Calculated properties

Formula; Symmetry; Case; Method; Remark; ΔE_sub [eV]
diamond-cubic germanium; Fd-3m, cubic; Br_Ge defect, substituted fraction x = 1/54; PBEsol; doubtful; 1.81